{"formula": "CdZn₂O₃", "sg": "No. 139", "case": "(110) slab, 9.0 Å thick film", "xc": "r²SCAN", "electron affinity χ [eV]": 4.22}